Calculated properties

[PBEsol on HSE06 geometries] ferroelectric orthorhombic hafnium oxide, v_O-Zr_Hf, charge -1, spin 1/2, on the O site with 4 Hf at a mean 2.18 Å, about C1 symmetry, nucleus: Hf with 6 O at 2.05 to 2.22 Å, 3.22 Å from the atom with the most spin (remark: hardly checked against measurements for such a metal; the electron may be partly the host's own; the orbital term is left out, and may be large; the isotropic part lacks core polarization): isotropic ¹⁷⁷Hf hyperfine coupling a = 11.1 MHz, axial ¹⁷⁷Hf hyperfine coupling b (A∥ = a + 2b) = 4.79 MHz
[HSE06] monoclinic zirconia, Pt_Zr, charge +1, spin 1/2, about C1 symmetry, nucleus: O with 3 Zr at 2.05 to 2.19 Å, 2.79 Å from the atom with the most spin: isotropic ¹⁷O hyperfine coupling a = -5.01 MHz, axial ¹⁷O hyperfine coupling b (A∥ = a + 2b) = -4.88 MHz, quadrupole coupling eQVzz/h of ¹⁷O = 0.99 MHz, field-gradient asymmetry η = 0.84, net spin on the atom (in its Voronoi cell) = 0.027 electrons, net s spin on the atom (in its PAW sphere) = 0.001 electrons
[HSE06 ΔSCF] amorphous ZrO2 on amorphous Al2O3, Zr atom (bonded to 6 O at 1.94 to 2.64 Å; 2.1 Å from the defect's centre; 4.6 Å into the amorphous ZrO2 from the interface) at an O vacancy (charge +1; spin moment 1 μB; 5.7 Å into the amorphous ZrO2 from the interface) in a stack (remark: atoms' shifts narrowly missed their lab check; one small model of the interface; the mean of any spin-split line; includes a move of the unpaired electrons, which photoemission may not show): core-level Zr 3d binding-energy shift (relative to the mean line inside the amorphous ZrO2 without the defect) = -0.46 eV
[r2SCAN] zinc-blende GaAs [F-43m], Be on Ga's site next to Si on Ga's site, in its lowest form at each charge: relaxation volume (charge 0) = -15.6 Å³, slope of the formation energy with tensile biaxial strain in the (001) plane (charge 0, minimum over orientations) = 80 meV/%, slope of the formation energy with tensile biaxial strain in the (001) plane (charge 0, maximum over orientations) = 82 meV/%, slope of the formation energy with tensile strain under uniaxial stress along [110] (charge 0) = 40 meV/%
[HSE06] HZO [Pc], v_O-Sc_Hf, an ordered alloy, in its lowest form at each charge (remark: not checked against measurements): change in formation energy at a hydrostatic volume change of -1.5% (charge -1, Fermi level at the valence band top) = -30 meV, change in formation energy at a hydrostatic volume change of +1.5% (charge -1, Fermi level at the valence band top) = 27 meV, change in formation energy at -2% biaxial strain in the (001) plane (charge -1, Fermi level at the valence band top) = -60 meV, change in formation energy at +2% biaxial strain in the (001) plane (charge -1, Fermi level at the valence band top) = 6 meV, change in formation energy at -1% strain under uniaxial stress along [100] (charge -1, Fermi level at the valence band top) = -33 meV, change in formation energy at +1% strain under uniaxial stress along [100] (charge -1, Fermi level at the valence band top) = 26 meV
[DLPNO-CCSD(T)/CBS//B3LYP-D4 plus ωB97M-V/SMD solvation] reaction H2O2 + Sn(OH)3(NHSnF3) → SnF3(OOH) + Sn(OH)3(NH2) in aqueous solution, undissociated molecules at 1 mol/L in pure water, no explicit solvent (remark: checked against only a few measurements): Gibbs energy of reaction at 25 °C = 31.2 kJ/mol
[HSE06] InGaZnO4 [P2/m], W on In's site next to a vacancy of Ga, with its cations ordered, on the In site with 6 O neighbours at a mean 2.19 Å, net spin 1 μB at charge +1 and 0 μB at charge 0, in a metastable form at charge +1 (remark: the same atoms are lower as another defect; the carrier changes its orbital on the way; from an extrapolated curve; such barriers missed their lab check, and real ones can be far lower): classical capture barrier from the configuration-coordinate curves (hole capture at charge 0) = 0.00 eV
[RPBE//rev-vdW-DF2] dissociation of adsorbed Si3H8 into adsorbed SiH3SiH2 and SiH3 on Si-terminated NiSi2(111) with 15.6 preadsorbed Ni atoms per nm², 1.15 nm² cell (remark: the barrier may be far too high, as the path may not begin at the reactant's lowest pose; the saddle is mainly another motion than the bond's breaking; it binds differently on the clean surface): energy of the transition state less that on the clean surface, both relative to the gas = -2.42 eV
[r²SCAN ΔSCF] amorphous indium-zinc oxide (1:3 In:Zn), Zn atom (neighbours O at 1.95, 1.99 and 2.07 Å; H at 1.62 Å; nearest metal Zn at 2.74 Å; 1.62 Å from the defect) at an O vacancy with one H 3.2 Å away (charge -1; as H on metal; the missing O was bonded to 4 Zn; the metals nearest to the vacant site are Zn at 1.5 Å, Zn at 1.6 Å, Zn at 2.0 Å, Zn at 2.7 Å and Zn at 3.2 Å) (remark: not checked against measurements; a learned potential made the glass; it may ionize in a larger cell; metals trap two of the electrons, and in HSE06 such forms are almost never as stable as charge +1; without the cell's charged background, about 0.2 eV higher per unit of positive charge): core-level Zn 2p binding-energy shift (relative to its element's mean in the defect-free film) = 0.19 eV
[r²SCAN ΔSCF on r²SCAN+rVV10 geometries] amorphous SiO2 surface at a coverage of 4.1 F atoms per nm², C atom (bonded to 2 H, N and C; one of 4 alike) of intact adsorbed Hf(NEtMe)4, coverage 0.69 per nm² (remark: not checked against measurements; one small patch, and a learned potential made the glass; the surface is metastable, as it has a lower form): core-level C 1s binding-energy shift (relative to C bonded to 2 H, N and C in gaseous Hf(NEtMe)4) = 0.49 eV, initial-state part of the C 1s shift (relative to C bonded to 2 H, N and C in gaseous Hf(NEtMe)4) = 1.02 eV, final-state (screening) part of the C 1s shift (relative to C bonded to 2 H, N and C in gaseous Hf(NEtMe)4) = -0.53 eV
[LDA + Landauer transport] Mn at the grain boundary of a Σ5 (001) twist bicrystal of fcc Cu, substituting for Cu, 3.13 solute atoms per nm² (remark: the same calculation in r2SCAN missed its lab check on pure metals' clean boundaries; what a magnetic solute adds depends strongly on the functional; may not be converged): specific resistance added to the clean boundary's = 0.125 fΩ m², specific resistance = 0.285 fΩ m², mean electron reflection probability = 24.1 %, Landauer conductance per area = 0.8430 ×10¹⁵ S/m²
[r2SCAN] amorphous indium-zinc oxide (1:5 In:Zn), O atom (bonded to 4 Zn; 3.88 Å from the defect) at interstitial H (charge -1; as a hydroxyl; nearest metals Zn at 2.4 Å, Zn at 2.4 Å, In at 2.6 Å, Zn at 2.7 Å and In at 2.9 Å) (remark: not checked against measurements; a learned potential made the glass; it may ionize in a larger cell; metals trap two of the electrons, and in HSE06 such forms are almost never as stable as charge +1; without the cell's charged background, about 0.2 eV higher per unit of positive charge; with the core hole its sign may differ): initial-state O 1s binding-energy shift (relative to its element's mean in the defect-free film) = 0.38 eV, initial-state O 1s binding-energy shift (relative to the same atom without the defect) = -0.06 eV
[r2SCAN] N5Ta4 [I4/m], H bound to the Ta vacancy, H next to 1 N, including the vacancy's formation, H taken from H2 gas, removed Ta referred to the pure element (remark: not checked against measurements): solution energy (without zero-point energy) = 1.95 eV, solution energy (with zero-point energy) = 2.11 eV
[r²SCAN+rVV10] a shorted capacitor of wurtzite GaN (0001) between NiO2-ended LaNiO3(001) electrodes, 8 cation planes thick, cubic perovskite LaNiO3 strained to fit the film, single domain, planes counted from the interface that the polarization points away from (remark: not checked against measurements; an electrode reconstructed; an interface reacted): density of states at the Fermi level in cation plane 1 = 0.013 per eV per cation, density of states at the Fermi level in cation plane 2 = 0.0022 per eV per cation, density of states at the Fermi level in cation plane 3 = 0.00040 per eV per cation, density of states at the Fermi level in cation plane 4 = 9.9e-05 per eV per cation, density of states at the Fermi level in cation plane 5 = 0.00011 per eV per cation, density of states at the Fermi level in cation plane 6 = 0.00058 per eV per cation
[LAK on r²SCAN geometries] amorphous indium-gallium oxide (2:1 In:Ga), In atom (bonded to 6 O; 3.13 Å from the defect) at an O vacancy (charge 0; the missing O was bonded to 2 In and 1 Ga; nearest metals Ga at 1.6 Å, In at 2.0 Å, In at 2.6 Å, In at 3.1 Å and In at 3.4 Å) (remark: such values missed their lab check, which had only other elements; a learned potential made the glass): quadrupole coupling C_Q of ¹¹⁵In = 256 MHz
[r2SCAN] amorphous In-Ga oxide (In:Ga = 1:1), O atom (bonded to 2 Ga; 2.94 Å from the defect) at interstitial H (charge +1; as a hydroxyl; nearest metals In at 2.5 Å, In at 2.6 Å, In at 2.7 Å, Ga at 2.8 Å and Ga at 2.8 Å) (remark: not checked against measurements; a learned potential made the glass; includes a lasting rearrangement of the glass; without the cell's charged background, about 0.2 eV higher per unit of positive charge; with the core hole its sign may differ): initial-state O 1s binding-energy shift (relative to its element's mean in the defect-free film) = -0.79 eV, initial-state O 1s binding-energy shift (relative to the same atom without the defect) = -0.11 eV